First-principles data

According to r²SCAN, a Ga atom (bonded to 4 O; 3.40 Å from the defect) at an O vacancy holding one H (charge -1; as H on metal; the missing O was bonded to 1 In and 2 Ga; nearest metals Ga at 1.4 Å, Ga at 1.6 Å, In at 2.4 Å, Ga at 2.8 Å and Ga at 3.4 Å) in amorphous In-Ga-O with In:Ga = 1:5 (remark: such values missed their lab check; a learned potential made the glass; metals trap two of the electrons, and in HSE06 such forms are almost never as stable as charge +1) has a NQCC C_Q for Ga-71 of 10.6 MHz and an asymmetry parameter η of the electric field gradient tensor of 0.71.
According to r2SCAN+rVV10//rev-vdW-DF2, the H$_2$ adsorbate on Rh(211) precovered with acetylacetonate (acac) at an areal density of 2.2 nm⁻² (1.78 nm² cell, acac: acetylacetonate) (remark: the slab's lower magnetic state isn't used; a rough estimate, and no saddle) has an energy barrier for the molecule to penetrate the adlayer, relative to the gas phase of 0.10 eV.
According to rev-vdW-DF2, SiH$_3$Cl* → SiH$_2$Cl* + H* on Ni/Si-terminated NiSi(111) with 1.7 preadsorbed CH$_2$CHCH$_2$ per nm² (slab area 1.16 × 10⁻¹⁴ cm² per cell) (remark: this method missed its lab check on clean surfaces' barriers; the barrier may be too low, as DFT didn't follow the whole path) has an activation energy (E$_a$) relative to the adsorbed reactant state of 0.01 eV, a reverse activation energy relative to the separately adsorbed products of 1.12 eV and a transition-state energy relative to the gas-phase reactant of -0.50 eV.
At the HSE06 ΔSCF on r2SCAN geometries level, an In atom (neighbours O at 2.05, 2.08, 2.12, 2.18 and 2.21 Å; nearest metal In at 3.03 Å; 2.67 Å from the defect) at interstitial H (charge +1; as a hydroxyl; nearest metals In at 2.6 Å, In at 2.7 Å, In at 2.7 Å, Zn at 2.9 Å and Ga at 2.9 Å) in amorphous oxide with a metal composition of In:Ga:Zn = 5:1:6 (remark: not checked against measurements; a learned potential made the glass; includes a lasting rearrangement of the glass; without the cell's charged background, about 0.2 eV higher per unit of positive charge) shows an In 3d XPS binding energy shift vs. the mean over In atoms in the defect-free film of -0.07 eV.